InMoO4 [C2/c, no. 15], T = 300 K by r2SCAN+U → frequency below which heat is carried in 100 nm grains (50%) 88 cm-1, frequency below which heat is carried in 100 nm grains (90%) 348 cm-1
HgCdTe2 [Cm, no. 8], T = 300 K by r2SCAN+rVV10 → frequency below which heat is carried in 100 nm grains (50%) 32 cm-1, frequency below which heat is carried in 100 nm grains (90%) 78 cm-1
BaMnTeO6 [P312, no. 149], T = 300 K by r2SCAN+U → frequency below which heat is carried in 100 nm grains (50%) 90 cm-1, frequency below which heat is carried in 100 nm grains (90%) 305 cm-1
Ca2CrNbO6 [P21/c], at 600 K by r2SCAN+U → frequency below which heat is carried in 100 nm grains (50%) 96 cm-1, frequency below which heat is carried in 100 nm grains (90%) 309 cm-1